crystal, space group, system, method, "length of each of the 3 shortest N–Si contacts, counting neighbors of N and of its unrelaxed position [Å]", longitudinal force constant between N and each of the 3 nearest Si atoms neighboring it or its starting site [eV/Å²], nitrogen–silicon separation for the 4th closest Si in the combined coordination environment of N and its unrelaxed site [Å], radial force constant for the 4th shortest N–Si contact (counting Si atoms neighbouring N or its unrelaxed site) [eV/Å²]
diamond cubic Si, Fd-3m, "N on Si's site, neutral, 1 unpaired electron, N relaxed off the site", r2SCAN, 1.84, 8.4, 3.13, 0.1